Computed values

When an unsupported (0001) film with a thickness of 1.28 nm, made of tungsten carbide (P-6m2, hexagonal) (9-atomic-layer slab, W termination on both surfaces, ordered H overlayer adsorbed on the upper one at a coverage of 6.8 atoms/nm²) is calculated with r²SCAN (remark: not checked against measurements), the [E(slab + n H) − E(slab) − (n/2) E(H2)]/n without ZPE is -0.81 eV.
We ran HSE06 on r²SCAN+rVV10 geometries on monoclinic ZrO2 of space group P21/c doped with V at a 6.25% cation-site fraction and N at a 3.12% anion-site fraction (relaxed lattice parameters and positions (zero stress), one Zr30V2O62N2 SQS, no configurational averaging) (remark: not checked against measurements) and found that its highest occupied level relative to that of the polar Pca2_1 phase, aligned at the anions is -0.07 eV and its conduction band minimum relative to that of the polar Pca21 phase (aligned at the anions) is 0.12 eV.
We ran r²SCAN ΔSCF on r²SCAN+rVV10 geometries on a C atom (bonded to 3 H and Si; one of 3 alike) of intact adsorbed SiMe3(NMe2) on F-terminated monoclinic HfO2(001) (7.6 bridging F/nm²) (adsorbate coverage of 0.95 per nm²) (remark: its lab check passed, but had no case like this; one of several forms of this termination; the surface is metastable, as it has a lower form) and found that its C 1s binding energy (referenced to the vacuum level of the adsorbate-free surface, calibrated to one measured line) is 289.64 eV.
When the reaction Ta(NH3)Cp2* → Ta(NH3)(Cp)* + (Cp)* on N-terminated ε-TaN(10-11) is calculated with rev-vdW-DF2 (remark: this method missed its lab check; a much lower path may exist; an earlier saddle may be higher; only an estimate, as no saddle converged), the transition-state energy relative to the adsorbed reactant is 1.23 eV.
When one adsorbed Re atom on the bare (10-10) surface of GaN is calculated with transition-state theory on rev-vdW-DF2 with r²SCAN+rVV10's prefactor (remark: the same calculation in r2SCAN+rVV10 missed its lab check on barriers; the adatom is metastable, as it's lower once it enters or rearranges the surface; assumes that the spin changes freely along the path), the jump rate per path in the next-easiest direction after the easiest at 25 °C is 1.4e-31 s⁻¹, the jump rate per path in the next-easiest direction after the easiest at 100 °C is 1.3e-22 s⁻¹, the jump rate per path in the next-easiest direction after the easiest at 250 °C is 2e-12 s⁻¹ and the jump rate per path in the next-easiest direction after the easiest at 400 °C is 9.2e-07 s⁻¹.
When AlH(CH3)2 adsorbed on Al/Sc-terminated Al3Sc(111) precovered with 8.6 Cl per nm² (1.16 nm² cell) is calculated with rev-vdW-DF2, the total net Bader charge summed over the adsorbate atoms is 0.06 e, the adsorption-induced work function change is -0.13 eV and the ω_max of the adsorbate (harmonic) is 3040 1/cm.
We ran rev-vdW-DF2 on BH3 adsorbed at Ir(111) with 2.5 nm⁻² of pre-adsorbed Me-amd (1.61 nm² cell, Me-amd: N,N'-dimethylacetamidinate) and found that its d_min(B–Ir), adsorbate B to surface Ir is 2.14 Å, its d_min(H–Ir), adsorbate H to surface Ir is 1.83 Å and its longest boron-hydrogen bond length in the adsorbate is 1.33 Å.
When a slab model of the orthorhombic Pca21 Hf0.5Zr0.5O2 (010) surface (free-standing, 6 cation layers) (polar c axis, alternating Hf and Zr planes, 1 O adsorbed as peroxide on each surface per 27 Å² cell) is calculated with r²SCAN on r²SCAN+rVV10 geometries (remark: not checked against measurements; the bare film is only metastable), the peroxide formation energy per added O, referenced to the clean slab and O2 (negative = exothermic) is 0.084 eV.
When one Zn atom replacing an Ti atom in the topmost plane of the C54-TiSi2(131) surface terminated by both Si and Ti (axis convention a < b < c) is calculated with rev-vdW-DF2, the height of Zn relative to the top atomic plane of the clean surface is -0.34 Å, the off-center displacement of Zn is 0.30 Å, the minimum Zn–Si interatomic distance is 2.52 Å, the minimum Zn–Ti interatomic distance is 2.89 Å, the q_Bader(Zn) is 0.06 e and the maximum host-atom displacement is 0.20 Å.
We ran r²SCAN on HSE06 geometries on Sn at the P position in cubic gallium phosphide (charge +1, spin 1, about C3v symmetry, nucleus: P with 4 Ga at 2.35 to 2.36 Å, 7.72 Å from the atom with the most spin, mean of 6 alike) (remark: the ground state is unsure; the isotropic part lacks core polarization) and found that its ³¹P Fermi contact hyperfine constant is 9.64 MHz and its axial hyperfine parameter b of phosphorus-31 (with A∥ = a + 2b) is 4.86 MHz.
When the reaction Al-O + HCl → Al-Cl + H-O of one molecule with one Al-O bond in a-Zr2Al2O7 (one reaction site chosen for a low transition state: 1.85 Å bond, attacked Al 5-fold coordinated by O, leaving O linked to 1 Al and 3 Zr, making angles of 91°, 101° and 110° with the bond) is calculated with r²SCAN+rVV10 (remark: a learned potential made the glass; the molecule falls apart with no barrier; the attacked bond doesn't fully break), the calculated Γ-point band gap of the product supercell is 3.86 eV.
We ran HSE06 on r²SCAN geometries on an O atom (bonded to 1 Ga and 3 Zn; 2.70 Å from the defect) at interstitial H (charge -1; as a hydroxyl; nearest metals Zn at 2.4 Å, Zn at 2.5 Å, Zn at 2.5 Å, Zn at 2.6 Å and Ga at 2.8 Å) in amorphous GaZnO_x (Ga/Zn = 1/5) (remark: such values missed their lab check; a learned potential made the glass; metals trap two of the electrons, and in HSE06 such forms are almost never as stable as charge +1; includes a lasting rearrangement of the glass) and found that its ¹⁷O C_Q is 3.28 MHz.
We ran LAK on r²SCAN geometries on an O atom (bonded to 2 Ga and 1 Zn; 2.71 Å from the defect) at interstitial H (charge +1; as a hydroxyl; nearest metals Ga at 2.3 Å, Zn at 2.4 Å, Zn at 2.5 Å, Ga at 2.7 Å and Ga at 2.8 Å) in amorphous Ga-Zn oxide (Ga:Zn = 1:1) (remark: such values missed their lab check; a learned potential made the glass) and found that its ¹⁷O C_Q is 4.86 MHz.
We ran LDA + Kubo-Greenwood on PBEsol geometries on randomly distributed substitutional Ta on Al sites in aluminum (Fm-3m, cubic) (c = 2.9/100 per lattice site, no phonons, direction-averaged) and found that its electrical resistivity in the T → 0 limit is 16.9 μΩ cm and its ρ_res/c (c = defect concentration) is 5.9 μΩ cm per % of sites.
We ran optB88-vdW//rev-vdW-DF2 on an adlayer of N(CH3)2 on Al/Cu-terminated η2-CuAl(001) (axes b < c < a) (in-plane cell area 1.23 nm²) (remark: not checked against measurements; the surface itself rearranges; may be far too high, as forms that rebuild the surface were set aside) and found that its average formation energy per adsorbate at a coverage of 6.5 nm⁻², relative to gas-phase CH4, NH3 and H2 is 1.55 eV.
We ran r²SCAN on an O atom (bonded to 3 Ga; to 4 Ga without the defect; 2.32 Å from the defect) at an O vacancy (charge 0; the missing O was bonded to 3 Ga; nearest metals Ga at 1.7 Å, Ga at 1.7 Å, Ga at 2.1 Å, Ga at 3.1 Å and Ga at 3.2 Å) in amorphous Ga2O3 (remark: such values missed their lab check; a learned potential made the glass) and found that its ¹⁷O C_Q is 4.46 MHz and its asymmetry η_Q of the quadrupole coupling tensor is 0.28.
When an interstitial Sc atom in porous organosilicate glass (SiCOH) with two methyls per three Si atoms (E_F = (E_VBM + E_CBM)/2) is calculated with r²SCAN+rVV10 on r²SCAN geometries (remark: not checked against measurements; the glass is a bond-switching model; a higher charge may be more stable), the lowest-energy charge state is 1 e.
When the aqueous cleavage of the Si-C bond of SiH-CH2 at a corner of the cage Si4(CH2)6, whose other corners bear H (a cluster model of SiC) by acid hydrolysis with H3O⁺ (3 further explicit waters, etchant at 1 mol/L, dissociative path) is calculated with r²SCAN-D4/SMD//B3LYP-D4 (remark: this method missed its lab check; the change with temperature is unreliable; probably too high, as the hydronium must stay beside the bond), the log10 of the Eyring rate constant per bond (s⁻¹) at 80 °C and 1 M etchant is -13.8 and the log10 of the Eyring rate constant per bond (s⁻¹) at 160 °C and 1 M etchant is -10.4.
When OH⁻-induced Ge–Ge cleavage of Ge(OH)F2-GeH3 in water (cluster model for Ge) (3 added explicit waters, c(etchant) = 1 mol/L, along the associative path) is calculated with r²SCAN-D4/SMD//B3LYP-D4 (remark: this method missed its lab check), the G(reactant complex) − G(separated reactants) at 25 °C is -10.5 kJ/mol, the relative Gibbs free energy of TS1 (Ge-O bond forming and 2 H transfers, 25 °C, separated reactants set to zero) is 11.2 kJ/mol, the ΔG for forming the first intermediate, an adduct, from the separate reactants at 25 °C is -48.9 kJ/mol, the Gibbs free energy of TS2 (Ge–Ge bond cleavage) relative to the separated reactants at 25 °C is 73.0 kJ/mol, the G_rel of intermediate 2 after bond scission and attachment of a new group to the center (25 °C, reference: separated reactants) is 63.6 kJ/mol and the ΔG(TS3, H transfer) vs. separated reactants at 25 °C is 61.4 kJ/mol.
When an unsupported (111) film with a thickness of 0.64 nm, made of triniobium aluminide (Pm-3n, cubic) (9-atomic-layer slab with two Al-terminated surfaces) is calculated with PBEsol on rescaled r²SCAN geometries (remark: not checked against measurements), the formation energy per atom relative to the bulk compound at 0 K (chemical potential of excess atoms taken from aluminum metal) is 0.713 eV per atom and the E_excess/A_nominal at 0 K (surplus atoms vs. metallic Al) is 2.10 J m-2.
When an O atom (neighbours Ga at 2.03 Å (which has 5 O), Ga at 2.04 Å (5 O), In at 2.18 Å (5 O), In at 2.37 Å (6 O); 2.42 Å from the defect) at interstitial H (charge -1; as H on metal; nearest metals Ga at 1.7 Å, In at 2.2 Å, In at 2.8 Å, Ga at 2.9 Å and Ga at 3.1 Å) in amorphous In-Ga oxide (In:Ga = 2:1) is calculated with HSE06 ΔSCF on r²SCAN geometries (remark: not checked against measurements; a learned potential made the glass; the structure isn't a minimum in HSE06; usually not the lowest form at this charge; without the cell's charged background, about 0.2 eV higher per unit of positive charge), the ΔBE(O 1s) relative to the O mean in the defect-free film is -0.11 eV.
When solid Pd(C8H11O2)2 (C8H11O2 has SMILES CC(=O)C1=C([O-])CCCC1) (molecular crystal, space group 61 (Pbca), unit cell of 4 formula units) is calculated with rev-vdW-DF2 (remark: this method missed its lab check on differences between like compounds; probably too high, as the crystal has no thermal expansion or disorder), the entropy change on sublimation at 298 K and 1 bar is 246 J/(mol K).
We ran HSE06-D3(BJ)//r²SCAN+rVV10 on the etch step (*Si)SiI3 + HI(g) → *SiH + SiI4(g) (HI breaking the last Si-Si back bond; once the site has reacted with 2 HI) on Si(111) with a single hydrogen atom chemisorbed on each first-layer silicon atom (simulation cell of 1.15 nm²) (remark: r2SCAN+rVV10 missed its lab check on barriers; a lower path may exist; may include the relief of strain in an etched pit; other bonds change too) and found that its reverse barrier height measured from the adsorbed product state is 2.24 eV.
When phosphorus trapped by the silicon vacancy in vanadium disilicide (P6_222, hexagonal) (P coordinated by 5 V and 9 Si) is calculated with r²SCAN (remark: not checked against measurements), the binding energy of interstitial phosphorus to the vacancy excluding ZPE (positive for attraction) is 6.34 eV and the binding energy E_b between the vacancy and the P interstitial (zero-point vibrations included, positive if binding is favourable) is 6.36 eV.